At the HSE06+SOC level, free carriers (electrons) in monoclinic lanthanum tantalate shows a thermopower at 300 K for a doping level of 1e+18 cm⁻³ of -648 μV/K, a thermopower at 300 K for a doping level of 1e+19 cm⁻³ of -451 μV/K, a thermopower at 300 K for a doping level of 1e+20 cm⁻³ of -260 μV/K and a thermopower at 300 K for a doping level of 1e+21 cm⁻³ of -89 μV/K.